DFT results

monoclinic In3Ga2AlP6 (Pm, No. 6), [010]–[100] shear strain: +6.75% / DFT (PBEsol) (remark: doubtful) / electron band mass 0.09 m₀
KHBr2 (I4/mcm), +1.5% shear strain between [001] and [100] / rSCAN / electron band mass 0.35 m₀
MgHfO3 (P4mm) / r2SCAN+D3(BJ) / electron band mass 0.42 m₀
C15H15N3O2 (P-1), at 1 GPa / HISS / electron band mass 2.89 m₀